DFT results

crystal, case, theory, remark, log10 of the uptake selectivity for W(110) over Si3N4 (ratio of rates) at 150 °C, log10 of the uptake selectivity for W(110) over Si3N4 (ratio of rates) at 250 °C, log10 of the uptake selectivity for W(110) over Si3N4 (ratio of rates) at 350 °C
W(110) (bare) against a-Si3N4 terminated by NH2 at 4.3 per nm² and NH at 4.3 per nm², "initial uptake of HfCl4 after the inhibitor pyrrole (100 Pa; a full layer wherever it stays), p_precursor = 10 Pa", transition-state theory on r2SCAN+rVV10 (no better than guessing on published processes), "this method missed its lab check on sticking probabilities; first steps on ideal surfaces, not a film's selectivity; one patch of a glass that a learned potential made; the slab has a lower form; this approach missed its lab check on selectivity; uptake on Si3N4 is rough; uptake on W(110) may be too low", -10.0, -9.1, -8.5